Q: What does r²SCAN+rVV10 give for one palladium atom on a suspended hexagonal BN single layer with one nitrogen monovacancy (initial adsorption site, atom arriving from below)?
A: The Bader charge of Pd is -0.81 e, the Hirshfeld moment of Pd is 0.54 μB, the net spin moment is 1 μB and the shortest Pd-B distance is 2.01 Å.